First-principles data

- low-density amorphous InGaZnO4 (4.75 g/cm³), O atom (neighbours Zn at 1.92 Å (which has 4 O), In at 2.00 Å (4 O), In at 2.08 Å (5 O); 2.39 Å from the defect) at an O vacancy (charge +2; the missing O was bonded to 3 In; nearest metals In at 2.4 Å, In at 2.6 Å, In at 2.9 Å, Zn at 3.1 Å and In at 4.0 Å): r2SCAN (remark: not checked against measurements; a learned potential made the glass; without the cell's charged background, about 0.2 eV higher per unit of positive charge; with the core hole its sign may differ) initial-state ΔBE(O 1s) vs. the O mean in the defect-free film 0.52 eV, initial-state O 1s core-level shift (CLS) from the same atom's binding energy in the pristine structure 1.03 eV
- alpha-quartz SiO2 (space group P3221), Fe on Si's site, charge +1, spin 3/2, about C2 symmetry, nucleus: Si with 4 O at 1.60 to 1.69 Å, 3.13 Å from the atom with the most spin, mean of 2 alike: HSE06 (remark: the isotropic part lacks core polarization) isotropic hyperfine interaction with the ²⁹Si nucleus -6.42 MHz, A_dip(²⁹Si) (A∥ = A_iso + 2A_dip) -0.88 MHz